Formula & Space group & System & Method & Result & lab value \\
\hline
rock-salt scandium monosulphide & Fm$\bar{3}$m & +2% biaxial strain in the (001) plane, other dimensions held & r²SCAN & mean distance to the nearest neighbour 2.609 Å; shortest distance from S to its first shell of neighbours 2.609 Å; longest distance from S to its first shell of neighbours 2.661 Å & - \\
Ba$_2$FeMoSe$_6$ & I4/m & at 3 GPa & r²SCAN+rVV10 & density of states within about 0.2 eV of the Fermi level 0.818 states/eV per atom; spin polarisation near the Fermi level 7.99 %; largest spin moment on one atom 2.870 μB & - \\
WMoCu3Al3 & Pmm2 & -1.6% uniaxial strain along [100] & PBE & density of states within about 0.2 eV of the Fermi level 0.523 states/eV per atom; energy relative to the unstrained cell 0.950 meV/atom; uniaxial stress, positive in tension -1.287 GPa & - \\
perovskite europium(II) titanate & Pm$\bar{3}$m & - & PBEsol & lattice constant a 3.879 Å; density 7.052 g/cm³; mean distance to the nearest neighbour 2.100 Å; shortest distance from Ti to its first shell of neighbours 1.939 Å; longest distance from Ti to its first shell of neighbours 1.939 Å & a = 3.904 Å (cubic perovskite), density 6.952 g/cm³ (perovskite type, X-ray cell volume) \\
CdSnSb$_2$ & P3m1 & +1% uniaxial strain along [0001] & r²SCAN & computed band gap 0.00 eV & - \\
ordered CdSn$_{0.5}$Si$_{0.25}$Ge$_{0.25}$O$_3$ & R$\bar{3}$ & - & RPBE & computed smallest direct gap 0.955 eV & - \\
Ir6TiSi2 & P-6 & at 9 GPa & PBEsol & lattice constant a 6.281 Å; lattice constant c 3.624 Å; density 16.86 g/cm³; mean distance to the nearest neighbour 2.419 Å; mean distance from the Ir site to its first shell of neighbours 2.649 Å & - \\
HfZrTiN$_3$ & Imm2 & +1.5% biaxial strain in the (001) plane & PET-MAD-S 1.6 (machine-learned potential) & volume 11.4 Å³/atom & - \\